DFT results

Formula & System & Theory & Remark & U_eff (q = +2) [eV] & U_eff (q = +1) [eV] \\
\hline
nitrogen vacancy (V_N) in the vicinity of the Si$_3$N$_4$/GaN(1$\bar{1}$00) interface & z = 1.3 Å into a-Si$_3$N$_4$ (z = 0 at interface 2), bonding neighbors: 3 Si & DFT-r2SCAN & one site in one model; the defect moves or rebonds away from this site; not converged with the cell's size; the same calculation in HSE06 missed its lab check & -0.01 & 2.05 \\